Simulation summary

When the reaction Ga-O-H* + Zr(NMe2)4 → Ga-O-Zr(NMe2)3* + HNMe2 (next cycle's ligand exchange; following O-H* + GaMe3 → O-GaMe2* + CH4 and then O-GaMe2* + H2O → O-GaMe(OH)* + CH4 and then O-GaMe(OH)* + H2O → O-Ga(OH)2* + CH4; the grafted Ga is bonded to one O and one OH of the surface) on hydroxylated α-cristobalite SiO2(101) (single silanols, 4.9 OH/nm²) (A_cell = 1.63 nm²) is calculated with rev-vdW-DF2//r2SCAN+rVV10 (remark: not checked against measurements; other bonds change too; the starting surface has a lower form), the E(separated products) − E(separated reactants) is -1.23 eV, the energy of the adsorbed products relative to the separated reactants, prior to desorption is -2.94 eV and the energy cost of releasing the product molecule from the surface into the gas phase is 1.71 eV.
We ran PBEsol ΔSCF on r2SCAN+rVV10 geometries on a Pt atom (bonded to 8 C) of intact adsorbed Pt(MeCp)Me3 on bare monoclinic HfO2(-111) (coverage 0.76 per nm²) (remark: its lab check passed, but had no case like this; its calibration, in a metal, may not carry over; less sure for a transition metal in a compound) and found that its EB(Pt 4f7/2) (adsorbate-free surface E_vac = 0, calibrated to one experimental line) is 78.71 eV.